First-principles data

| crystal | space group | system | functional | remark | result |
|---|---|---|---|---|---|
| monoclinic GeAlGaO$_{4}$ | Cc | - | PBEsol | - | ΔE$_{f}$ -2.04 eV/atom |
| MgCd2SeSTe | Cm, #8 | (001)-plane biaxial strain: +1% | HSE06 | without LO-TO splitting | highest-frequency Γ mode without LO–TO splitting 323 cm-1 |
| monoclinic GeInF$_{5}$ | C2/c | - | r²SCAN | - | ΔE$_{f}$ -2.50 eV/atom |
| chalcopyrite CuBS$_{2}$ | - | +3% biaxial strain parallel to (110), zero out-of-plane strain | r²SCAN | - | ⟨d$_{NN}$⟩ 2.053 Å; shortest center-to-vertex distance in the B coordination polyhedron 1.974 Å; maximum distance from B to its first-shell neighbors 1.996 Å |
| tetragonal RuCu | P4/nmm | - | PBEsol | - | N(E) within ~0.2 eV of E$_{F}$ 0.842 states/eV per atom; average Fermi velocity 4.349 10⁵ m/s; free-carrier plasma energy averaged over all directions 6.431 eV; basal-plane Drude plasma energy ħω_p 7.087 eV; c-axis Drude plasma frequency 4.857 eV; mean ρ$_{0}$ × λ over crystal directions 6.059 10⁻¹⁶ Ω m² |
| VNiC | P-62m | - | SevenNet-l3i5 (machine-learned potential) | doubtful: it relaxed to a cell whose proportions differ from the given one's by over 8% | lowest optical phonon frequency at Γ (imaginary shown as negative) -144.1 cm-1 |
| cubic AuZn | P2$_{1}$3 | - | r²SCAN | doubtful: the k-mesh, or the interpolation on it, may be too coarse | N(E) within ~0.2 eV of E$_{F}$ 0.231 states/eV per atom |
| Heusler HfCo$_{2}$Ga | - | -3% [111] uniaxial strain | r²SCAN | - | mean atomic volume 13.2 A^3/atom |